Calculated properties

According to DFT-PBE, hexagonal dihafnium sulfide (Hf2S) (P6_3/mmc, #194) has a density of states within about 0.4 eV of the Fermi level of 0.420 states/eV per atom.
According to DFT-r2SCAN, substitutional Ti on the Ta site in rhombohedral ScTaC2 (R-3m, #166) (1 out of 7) has a density of states within about 0.4 eV of the Fermi level of 0.158 states/eV per atom.
According to optB88-vdW, a neutral Zr-site vacancy in trigonal ZrTi2N3 (P-3m1, #164) (simulation box of 24 atoms) has a density of states within about 0.4 eV of the Fermi level of 0.363 states/eV per atom.
At the DFT-PBEsol level, substitutional Au on the Co site (site 2 of 2) in orthorhombic Co3NiSi8 (Cmmm, #65) (1 out of 6) shows a density of states within about 0.4 eV of the Fermi level of 0.204 states/eV per atom.
At the r2SCAN+rVV10 level, substitutional Co on the Fe site in zinc blende iron mononitride (F-43m, #216) (1 out of 16) (remark: doubtful) shows a density of states within about 0.4 eV of the Fermi level of 0.524 states/eV per atom.
According to DFT-PBEsol, L12 NiPt3 (Pm-3m) has a density of states within about 0.4 eV of the Fermi level of 1.450 states/eV per atom, a spin polarisation near the Fermi level of -28.67 % and a largest spin moment on one atom of 0.687 μB.
At the r2SCAN+rVV10 level, substitutional Mn on the Ti site in trigonal Hf2TiC3 (P-3m1, #164) (1 out of 4) shows a density of states within about 0.4 eV of the Fermi level of 0.124 states/eV per atom, a spin polarisation near the Fermi level of -5.16 %, a net spin moment of the cell of 2.818 μB and a largest spin moment on one atom of 2.890 μB.
At the DFT-r2SCAN level, substitutional Pt on the Rh site in cubic Ru3RhAl4 (Im-3m, #229) (1 out of 4) shows a density of states within about 0.4 eV of the Fermi level of 0.605 states/eV per atom.
At the DFT-PBE level, tetragonal Ni6GeAl (P4/mmm, #123) (remark: doubtful) shows a density of states within about 0.4 eV of the Fermi level of 0.742 states/eV per atom and a spin polarisation near the Fermi level of -22.50 %.
At the DFT-PBEsol level, a neutral Si-site vacancy (next to 1 Si and 3 Sn) in rhombohedral SnSi3 (R-3m, #166) (simulation box of 32 atoms) shows a density of states within about 0.4 eV of the Fermi level of 0.203 states/eV per atom.
At the DFT-PBEsol level, substitutional Cl on the S site in monoclinic Pt2SSe2Te (Cm, #8) (1 out of 6) shows a density of states within about 0.4 eV of the Fermi level of 0.313 states/eV per atom.
At the r2SCAN+rVV10 level, substitutional P on the C site (next to 3 Hf and 3 W) in trigonal Hf3WAl2C2 (P3m1, #156) (1 out of 8) shows a density of states within about 0.4 eV of the Fermi level of 0.311 states/eV per atom.
At the vdW-DF-cx level, a neutral C-site vacancy in trigonal Hf3CN2 (P-3m1, #164) (simulation box of 24 atoms) shows a density of states within about 0.4 eV of the Fermi level of 0.274 states/eV per atom.
According to DFT-r2SCAN, substitutional Zn on the Au site in cubic Cd2AuAg (Fm-3m, #225) (doped with 25% zinc) has a density of states within about 0.4 eV of the Fermi level of 0.246 states/eV per atom.
According to vdW-DF-C09, the neutral Si self-interstitial in orthorhombic Ta2SiGe (Imm2, #44) (simulation box of 32 atoms) has a density of states within about 0.4 eV of the Fermi level of 0.452 states/eV per atom.
According to rSCAN, trigonal HfZr2N3 (P-3m1, #164) has a density of states within about 0.4 eV of the Fermi level of 0.252 states/eV per atom.
According to r2SCAN+rVV10, trigonal Pt3S2Se4 (P-3m1, #164) has a density of states within about 0.4 eV of the Fermi level of 0.190 states/eV per atom.
According to DFT-PBEsol, substitutional Si on the Al site (site 2 of 2) in trigonal GaAl3As4 (P-3m1, #164) (1 out of 12) has a density of states within about 0.4 eV of the Fermi level of 0.303 states/eV per atom.
According to vdW-DF, a neutral S-on-W antisite in hexagonal NbW2MoS8 (P-6m2, #187) (simulation box of 36 atoms) has a density of states within about 0.4 eV of the Fermi level of 0.288 states/eV per atom.
At the DFT-PBE level, a neutral C-site vacancy in rhombohedral HfZrC2 (R-3m, #166) (simulation box of 28 atoms) shows a density of states within about 0.4 eV of the Fermi level of 0.193 states/eV per atom.
At the DFT (LDA) level, tetragonal NbRh (P4/mmm, #123) shows a density of states within about 0.4 eV of the Fermi level of 0.883 states/eV per atom.
At the optB86b-vdW level, substitutional P on the Se site (site 3 of 5) in monoclinic Hf4Se5Te3 (Cm, #8) (doped with 20% phosphorus) shows a density of states within about 0.4 eV of the Fermi level of 0.297 states/eV per atom.
At the DFT-PBEsol level, the neutral vacancy (site 1 of 2) in monoclinic elemental silver (Ag) (C2/m, #12) (simulation box of 27 atoms) shows a density of states within about 0.4 eV of the Fermi level of 0.252 states/eV per atom.
According to DFT-r2SCAN, a neutral C-site vacancy (site 4 of 4) in monoclinic GeSi9C4 (Cm, #8) (simulation box of 42 atoms) has a density of states within about 0.4 eV of the Fermi level of 0.161 states/eV per atom.